DFT results

[RPBE ΔSCF on r²SCAN+rVV10 geometries] clean Ru(0001) surface, W atom (in F3W; bonded to 3 F, and to 2 Ru of the surface) of the adsorbed product of the step WF4* → WF3* + F* (earlier: WF6 dissociates at its bond to F, then the fragment gives F to the face), coverage 0.99 per nm² (remark: its lab check passed, but had no case like this; its calibration, in a metal, may not carry over; the product may have lower forms; less sure for a transition metal in a compound): Fermi-referenced W 4f7/2 XPS binding energy calibrated to a single measured peak = 32.46 eV
[HSE06 ΔSCF on r²SCAN+rVV10 geometries] α-cristobalite SiO2(101) with 4.9 Q³ silanols/nm², Hf atom (in C6H19AlHfN3O2; bonded to O and 3 N) of the adsorbed product of the step Al-O-H* + Hf(NMe2)4 → Al-O-Hf(NMe2)3* + HNMe2 (earlier: AlMe3 monomer binds at O-H and loses Me as CH4, then H2O replaces the grafted group's Me with OH, releasing CH4 (twice)), coverage 0.61 per nm² (remark: its lab check passed, but had no case like this; its calibration, in a metal, may not carry over; the product may have lower forms; less sure for a transition metal in a compound): Hf 4f7/2 core-level binding energy (CLBE, from the surface's pre-adsorption vacuum level, aligned to one measured peak) = 20.82 eV
[RPBE] GaAs (No. 216), in biaxial tension in (111), equal strains in the plane, free along its normal: true stress averaged over the two in-plane directions at ε_biax = 24% = 9.42 GPa
[LDA] antiparallel bilayer of CdI2-type CaCl2 on InSe sliding from AbbA BaC to AbbA CbA stacking, sites lettered from the bottom, anions in capitals, strained to a common lattice (remark: not checked against measurements): unit-cell parameter = 3.962 Å, change in the electrostatic potential jump, upper minus lower vacuum = 106.8 mV, 2D ferroelectric polarization (half the magnitude of the out-of-plane dipole change per area on switching) = 0.473 pC/m, sliding barrier (out of AbbA BaC stacking) = 20.21 meV per unit cell, sliding barrier per area (out of AbbA BaC stacking) = 1.487 meV/Å², sliding barrier (out of AbbA CbA stacking) = 13.20 meV per unit cell